Computed values

Calculations on Ag(001) on KTaO3(110) (cubic perovskite structure) with r2SCAN+rVV10 (remark: this method failed a lab check: a work of adhesion's change between two substrates) yield a work of separation of 0.630 J/m^2, a work of adhesion Wad (at most 2γ_metal) of 0.628 J/m^2 and a θc of 121 °.
With r2SCAN+rVV10 with HSE06 band edges, we obtain for the fcc Au(100)/orthorhombic MgTe₂O₅(010) interface (remark: this method failed a lab check: a barrier's change between two metals on one substrate) an electron Schottky barrier of 1.55 eV and a hole Schottky barrier of 1.72 eV.